Simulation summary

RPBE predicts that tantalum disilicide (#180) (C40 structure, in tension along [0001], other stresses relaxed) (remark: not checked against measurements; in r2SCAN an instability sets in before the peak) has a critical engineering strain εc at peak tensile stress of 20 %.

r2SCAN on r2SCAN+rVV10 geometries predicts that reacted MoO2Cl2 (turned into Cl3MoO2 (with Cl from the slab, on Si)) on Si0.5Ge0.5(100)-(2×1), with one Cl on each dimer atom (coverage 0.82 per nm²) (remark: one random arrangement of the alloy; other products may be lower) has an E_vac(with adsorbate) − E_vac(without adsorbate) of 0.03 eV.

RPBE predicts that a single Hf adatom at a B step (with a triangular microfacet) of Cu(111) (remark: the adatom is metastable, as it's lower once it enters or rearranges the surface) has an adatom energy at the step bottom relative to the terrace of -0.984 eV.

DFT (r2SCAN) gives an O atom (bonded to 2 Ga and 1 Zn at 1.83 to 2.11 Å) in amorphous Ga-Zn-O with Ga:Zn = 1:2 (defect-free, quenched sample 5) (remark: such values missed their lab check; a learned potential made the glass) a NQCC C_Q for ¹⁷O of 4.65 MHz and an electric field gradient asymmetry parameter of 0.58.

PBEsol ΔSCF on r2SCAN+rVV10 geometries predicts that a C atom (bonded to 3 H and C) of intact adsorbed EtSH on hydroxylated (001) face of monoclinic-phase HfO₂ bearing 7.6 bridging OH groups per square nanometer (coverage 0.95 per nm²) (remark: not checked against measurements) has a C 1s BE shift referenced to C with 3 H and one C as bonded neighbours in ethanethiol vapour of -0.56 eV.

r2SCAN on HSE06 geometries gives Sc on Hf's site next to W on Hf's site in HfZrO4 (Pc) (polar orthorhombic phase, Hf and Zr in alternate (001) planes, charge 0, spin 1/2, about C1 symmetry, nucleus: Zr with 7 O at 2.03 to 2.27 Å, 3.41 Å from the atom with the most spin) (remark: hardly checked against measurements for such a metal; the isotropic part lacks core polarization; in a test radical the isotropic part was over 25% off the all-electron value) a Zr-91 spin-dipolar hyperfine constant A_dip (A∥ = A_iso + 2A_dip) of -0.64 MHz.

r2SCAN+rVV10 gives the reaction PH3(g) → PH2* + H* (dissociative adsorption; PH2 goes to the Al atom and H to the Sb atom) at two bonded surface atoms (bare Al and bare Sb) on clean AlSb(110) (1.61 nm² cell) a TS distance between the P and Al atoms that become bonded of 2.43 angstrom, a TS distance between the H and Sb atoms that become bonded of 2.03 angstrom, a transition-state interatomic distance of the P–H bond broken in the reaction of 2.01 angstrom and a lower bound on ν_imag at the transition state of 570 cm^-1.

r2SCAN with half a core hole gives an O atom (neighbours Ga at 1.80 Å (which has 4 O), Zn at 1.91 Å (4 O), Zn at 1.91 Å (4 O); 3.32 Å from the defect) at an O vacancy (charge +2; the missing O was bonded to 1 Ga and 2 Zn; nearest metals Zn at 2.5 Å, Zn at 2.5 Å, Ga at 2.8 Å, Ga at 3.1 Å and Ga at 3.4 Å) in amorphous Ga-Zn-O with Ga:Zn = 1:1 (remark: such values missed their lab check; a learned potential made the glass; includes a lasting rearrangement of the glass) an O K-edge absorption onset shift relative to the same atom without the defect of -0.53 eV and a shift in the center of gravity of the O K-edge absorption relative to the same atom without the defect of 0.05 eV.

DD-r2SCAN gives an interstitial nitrogen atom in monoclinic zirconium dioxide (net spin 1 μB at charge -2 and 0 μB at charge -3) (remark: one charge is never the lowest (negative U); the carrier changes its orbital on the way; such barriers missed their lab check, and real ones can be far lower) a classical barrier for electron capture at charge state -2 (configuration-coordinate diagram) of 0.25 eV and an electron capture barrier from Marcus theory (initial charge state -2) of 0.11 eV.

ωB97X-D3(BJ) gives the reactant complex of the gas-phase protolysis InCl2F + HCl → InCl3 + HF (singlet) a length of the In–F bond that is cleaved in the reaction of 1.98 angstrom, a Mayer bond order (MBO) of the In–F bond cleaved during the reaction of 0.73, a length of the H–Cl bond that is cleaved in the reaction of 1.31 angstrom, a Mayer bond order (MBO) of the H–Cl bond cleaved during the reaction of 0.89, a r_In–Cl (bond formed during the reaction) of 2.70 angstrom and a Mayer bond order (MBO) of the In–Cl bond created during the reaction of 0.35.

r2SCAN+rVV10 gives a shorted capacitor of polar (Pca21) Hf0.5Zr0.5O2 (001) between Mo(110) electrodes (8 cation planes thick, ordered alloy, bcc Mo strained to fit the film, abrupt single-domain model, polarization counted from cubic fluorite, with Mg in place of all the outermost cations and 1 O removed for each outermost cation at its top interface) (remark: not checked against measurements) an average electron barrier of the two contacts, poled up minus poled down of 0.06 eV, an areal energy difference ΔE/A (polarised up minus polarised down) of -0.38 J m-2 and a top-contact voltage for zero energy difference between opposite polarizations, to linear order of 0.37 V.

ωB97M-V//r2SCAN+rVV10 gives the reaction Sr(OiPr)* + F* + iPrOH(g) → Sr(OiPr)2* + HF(g) at a top Sr atom (originally bonded to 7 F) on (111) surface of SrF₂ (1.29 nm² cell) (remark: not checked against measurements) a ΔE_rxn for the ligand-uptake step of 0.66 eV.